DFT results

According to r2SCAN, MoSCl (space group F-43m) has an average Bader volume of Mo of 13.1 Å³, an average Bader volume of S of 21.4 Å³ and an average Bader volume of Cl of 23.6 Å³.

According to r2SCAN, Ag₅Ga (space group C2/m, #12) has an average Bader volume of Ag of 17.3 Å³ and an average Bader volume of Ga of 15.7 Å³.

According to r2SCAN, Al₈Au₄BaGe (space group P4mm, #99) has an average Bader volume of Ba of 24.8 Å³, an average Bader volume of Au of 37.4 Å³, an average Bader volume of Al of 8.6 Å³ and an average Bader volume of Ge of 30.4 Å³.

At the r2SCAN level, BaK₂O₁₂S₁₂ (space group P2/c, #13) shows an average Bader volume of K of 21.6 Å³, an average Bader volume of Ba of 23.2 Å³, an average Bader volume of S of 20.7 Å³ and an average Bader volume of O of 17.8 Å³.

At the r2SCAN level, BaIn₂NiPt (space group P4/nmm, #129) shows an average Bader volume of Ba of 26.0 Å³, an average Bader volume of Ni of 18.6 Å³, an average Bader volume of Pt of 29.5 Å³ and an average Bader volume of In of 21.6 Å³.

At the r2SCAN+rVV10 level, CuSn3As4 (space group Pmn21) shows an average Bader volume of Cu of 16.2 Å³, an average Bader volume of Sn of 25.8 Å³ and an average Bader volume of As of 29.1 Å³.

At the r2SCAN level, Ga₇Pt₂Y₃ (space group Cmmm, #65) shows an average Bader volume of Y of 15.9 Å³, an average Bader volume of Pt of 26.0 Å³ and an average Bader volume of Ga of 19.0 Å³.

According to r2SCAN+rVV10, CsRbTiSe2S (space group C2/m) has an average Bader volume of Cs of 39.9 Å³, an average Bader volume of Rb of 29.3 Å³, an average Bader volume of Ti of 10.9 Å³, an average Bader volume of Se of 43.0 Å³ and an average Bader volume of S of 40.0 Å³.